DFT results

surface-hydroxylated m-HfO2(-111) (2.3 OH_t and 2.3 OH_br per nm²), surface Hf atom (bonded to 6 O, and to F of the adsorbate; 1.6 Å below the adsorbate-free surface's top heavy atom) beside intact adsorbed CF2, 0.76 nm⁻² coverage / r2SCAN+rVV10 (remark: at best metastable, as a reacted form is lower; a bond of the surface opens) / shortest bond length Hf-O 2.00 Å / longest bond length Hf-O 2.26 Å / bond length Hf-F (to the adsorbate) 2.61 Å